Calculated properties

| Formula | System | Method | Remark | Shortest bond from adsorbate Ru to surface Ru [Å] | Shortest bond from adsorbate C to surface Ru [Å] | Shortest bond from adsorbate O to surface Ru [Å] | Longest Ru-C bond length within the adsorbate [Å] | Longest C-C bond length within the adsorbate [Å] | Longest C-O bond length within the adsorbate [Å] |
|---|---|---|---|---|---|---|---|---|---|
| Ru(C2H5)Cp(CO)2 adsorbed on Ru(10-15) precovered with 5.9 O per nm² | supercell area of 1.69 nm² | rev-vdW-DF2 | the layer rearranges into a higher form than its reference, and a lower one may exist; the search may have missed a lower arrangement of the layer | 2.70 | 2.10 | 2.18 | 2.30 | 1.52 | 1.24 |